DFT results

We ran r2SCAN+rVV10 on Sb4Se3S3 (space group Pmc21, No. 26) and found that its E_f is -0.3 eV per atom.
We ran r2SCAN+rVV10 on ThOs2P2 (space group Pnma, No. 62) and found that its E_f is -0.9 eV per atom.
We ran r2SCAN+U on β-BiFeO3 (space group Pnma, No. 62) and found that its E_f is -1.5 eV per atom.
When Au2Zr5N4 (space group P-3m1, No. 164) is calculated with r2SCAN, the E_f is -1.3 eV per atom.
When CsGaO2 (space group I-42d) is calculated with r2SCAN+rVV10, the E_f is -2.1 eV per atom.
We ran r2SCAN on RbHf5Zr2N8 (space group P-6m2, No. 187) and found that its E_f is -1.8 eV per atom.
When Be8Hf9Te8 (space group Pmm2, No. 25) is calculated with r2SCAN+rVV10, the E_f is -0.6 eV per atom.
When pyrite PtN2 is calculated with r2SCAN, the E_f is 0.3 eV per atom.
When Bi2Zr6N5 (space group R-3m) is calculated with r2SCAN+rVV10, the E_f is -1.6 eV per atom.
We ran r2SCAN+rVV10 on In3GaSe3 (space group Pnnm, No. 58) and found that its E_f is -0.5 eV per atom.
When Ca3Al (space group Pm-3m) is calculated with r2SCAN, the E_f is -0.1 eV per atom.
We ran r2SCAN on Na2HfNbSi2O8(PO4) (space group Cc) and found that its E_f is -2.9 eV per atom.